barium titanate (BaTiO3) (#127) / r2SCAN / magnetization M: 0.00 μB/atom